Simulation summary

## cleavage of bromine from surface-bound SiBr₃Cl, with SiBr₂Cl and Br both staying adsorbed, on tetragonal WSi₂(112) terminated by silicon
RPBE//rev-vdW-DF2 results
remark: not checked against measurements
ΔrE for separately adsorbed species: -1.57 eV

## decomposition of surface-bound BCl₂ to surface-bound BCl and chlorine adatom on Rh(111)
optB88-vdW//rev-vdW-DF2 results
remark: not checked against measurements
ΔrE for separately adsorbed species: -0.87 eV

## SiH₂I* → SiH₂* + I* on the Si-terminated C54-TiSi₂(111) surface
RPBE//rev-vdW-DF2 results
remark: not checked against measurements
ΔrE for separately adsorbed species: -0.11 eV

## MoF₆* + Zn* -> MoF₅* + ZnF* on Mo (110)
optB88-vdW//rev-vdW-DF2 results
remark: this method puts whole depositions too far uphill; an adsorbed state has a lower form, perhaps behind a barrier
ΔrE for separately adsorbed species: -1.50 eV

## SiCl₂I* dissociation to SiClI* + Cl* on Si-terminated RhSi(011), a MnP-type structure indexed with b < a < c
optB88-vdW//rev-vdW-DF2 results
remark: not checked against measurements
ΔrE for separately adsorbed species: -0.61 eV

## the reaction HCHO* → HCO* + H* on Si-terminated TaSi2(10-12)
RPBE//rev-vdW-DF2 results
remark: not checked against measurements; the surface itself rearranges
ΔrE for separately adsorbed species: 0.48 eV

## clean Si(001)-(2×1) surface, εxx = εyy = −3.0%, reaction As (second layer) + Si (top layer) → As (top layer) + Si (second layer) (direct exchange between the top two layers; the two bonded atoms swap places directly, with no adatom or vacancy to help), 2.22 nm² slab cell
HSE06-D3(BJ)//r2SCAN+rVV10 results
remark: not checked against measurements; a bare dimer is flat rather than buckled in some state; its electronic state is in doubt
reaction energy (negative = exothermic): -0.97 eV

## clean Ru(0001), reaction MoOF4 → MoF4* + O*, lateral cell area: 1.01 nm²
rev-vdW-DF2//r2SCAN+rVV10 results
remark: not checked against measurements; a structure isn't fully relaxed; its electronic state is in doubt
reaction energy with the products still adsorbed, referenced to the separated reactants: -1.62 eV

## surface reaction cyclo[CH(SiH₂)CHCHCHCH](ads) → Cp(ads) + SiH₂(ads) on Si-terminated TiSi(210) (b < c < a setting)
rev-vdW-DF2 results
remark: not checked against measurements
ΔrE for separately adsorbed species: -0.55 eV

## reaction Co(tmeda)* → Co* + tmeda* on Si-terminated CoSi2(111) precovered with 2.7 Co per nm², 1.12 nm² cell, tmeda: tetramethylethylenediamine
optB88-vdW//rev-vdW-DF2 results
remark: this method puts whole depositions too far uphill
ΔrE for separately adsorbed species: 0.04 eV

## Si(111) with a monolayer of H (one on each outermost Si atom), etch step (*Si)3SiBr + HBr(g) → (*Si)2SiBr2 + *SiH (HBr breaking the Si-Si back bond), periodic slab with a lateral area of 1.15 nm²
r2SCAN+rVV10 results
remark: not checked against measurements; other bonds change too
ΔE (separated reactants → product): 0.42 eV

## OSG (SiCOH) with two methyl groups per three Si atoms (modeled as Si₂₇C₁₈O₄₅H₅₄), reaction Si-O + HF → Si-F + H-O of one molecule with one Si-O bond, 3-bond average, typical sites
r2SCAN on r2SCAN+rVV10 geometries results
remark: the same calculation in r2SCAN+rVV10 missed its lab check on reaction energies; the glass is a bond-switching model
E(product) − E(empty glass) − E(free molecule): -0.25 eV

## amorphous SiO2 with 4.1 Si-CH3 per nm², etch step (*O)3Si(CH3) + HCl(g) → (*O)2SiCl(CH3) + *OH (HCl breaking the Si-O back bond), at the Si that starts bonded to O at 1.62, O at 1.64, O at 1.67 and C at 1.85 Å, whose 1.62 Å bond breaks, 1.45 nm² cell
rev-vdW-DF2//r2SCAN+rVV10 results
remark: not checked against measurements; may include the release of crowding strain; one patch of a glass that a learned potential made; one site of one small amorphous model
ΔE (separated reactants → product): 0.55 eV

## reaction Ir(Me-amd)* + H* → Ir* + HMe-amd* on Al/Ir-terminated IrAl(110), HMe-amd: N,N'-dimethylacetamidine, Me-amd: N,N'-dimethylacetamidinate
r2SCAN+rVV10//rev-vdW-DF2 results
remark: this method puts whole depositions too far uphill
ΔrE for separately adsorbed species: 0.72 eV

## RuH(PF₃)₃(a) → Ru(PF₃)₃(a) + H(a) on the (110) face of CsCl-prototype RuSi terminated by both Ru and Si
optB88-vdW//rev-vdW-DF2 results
remark: this method puts whole depositions too far uphill
ΔrE for separately adsorbed species: 0.12 eV

## surface reaction MoOCl₄* + H* → MoOCl₃* + HCl* on the Si-terminated Mo₅Si₃(110) surface
rev-vdW-DF2 results
remark: this method puts whole depositions too far uphill; a bond is so stretched that an adsorbate may be little more than its pieces
ΔrE for separately adsorbed species: 0.72 eV

## surface step H₂* + F* → HF* + H* over Al-terminated Al₃Ti(110)
optB88-vdW//rev-vdW-DF2 results
remark: not checked against measurements
ΔrE for separately adsorbed species: 1.26 eV

## the reaction CH3Br* → CH3* + Br* on Si-terminated Mo3Si(110)
r2SCAN+rVV10//rev-vdW-DF2 results
remark: not checked against measurements
ΔrE for separately adsorbed species: -1.30 eV

## non-crystalline Zn₂SiO₄, reaction Si-O + H2O → Si-OH + H-O of one molecule with one Si-O bond, one typical bond, r(Si–O) = 1.65 Å, CN(attacked Si) = 4 O, CN(leaving O) = 1 Si + 2 Zn, θ at O = 117°, 134° relative to the bond
PBE0-D3(BJ) on r2SCAN+rVV10 geometries results
remark: the same calculation in r2SCAN+rVV10 missed its lab check on reaction energies; a learned potential made the glass; other bonds change too; the search is unsure in glasses with a metal
E(product) − E(empty glass) − E(free molecule): 0.42 eV

## OH-terminated amorphous Ta₂O₅ (4.7 OH nm⁻²), reaction [C6H6N]* + MoCl5 → Cl* + [C6H6N]MoCl4* at a full inhibitor layer of aniline (bound by aniline + OH* → C6H6N* + H2O; 3.9 per nm²), lateral cell area: 1.27 nm²
rev-vdW-DF2//r2SCAN+rVV10 results
remark: not checked against measurements; in the adsorbed product the ligand only bridges to the surface; one patch of a glass that a learned potential made; the slab has a lower form
reaction energy with the products still adsorbed, referenced to the separated reactants: -0.21 eV

## otherwise clean Si(001)-2×1, with one Ge atom just under the site, reaction SiH2* → SiH* + H* (decomposition of an adsorbed fragment; the group's H moves to a surface Si atom that is two bonds from its site) bridging the two atoms of one dimer (Si and Si), 2.36 nm² cell
RPBE//r2SCAN+rVV10 results
remark: not checked against measurements; the path was followed in a higher electronic state
reaction energy (negative = exothermic): 0.20 eV

## CH₃NC(CH₃)NCH₂* + O* -> CH₃NC(CH₃)NCH* + OH* on Ni (111)
rev-vdW-DF2 results
remark: not checked against measurements
ΔrE for separately adsorbed species: 0.14 eV

## amorphous Si3N4 with 4.3 NH2 and 4.3 NH per nm², carrying the product of Ru(tmm)(CO)3 → Ru(tmm)(CO)2* + CO, reaction Ru(tmm)(CO)2* + H2 → Ru(tmm)(CO)2(H2) (which leaves the surface), lateral cell area: 1.16 nm²
rev-vdW-DF2//r2SCAN+rVV10 results
remark: not checked against measurements; its edge-sharing tetrahedra may be unusually reactive; one patch of a glass that a learned potential made; the slab has a lower form
reaction energy with the products still adsorbed, referenced to the separated reactants: 0.15 eV
reaction energy to the fully separated products, referenced to the separated reactants: 0.76 eV
desorption energy of the gaseous by-product: 0.61 eV

## a-SiOCN (11 at.% H, Si₄₀O₄₀N₁₈C₁₀H₁₄ supercell), reaction Si-C + HF → Si-F + H-C of one molecule with one Si-C bond, one typical bond, r = 1.84 Å, θ(Si–C–X) = 105°/109°/114°, nearest neighbors of attacked Si: 1 O and 3 C, of leaving C: 2 H and 2 Si
r2SCAN on r2SCAN+rVV10 geometries results
remark: the same calculation in r2SCAN+rVV10 missed its lab check on reaction energies; the glass is a bond-switching model
E(product) − E(empty glass) − E(free molecule): -0.61 eV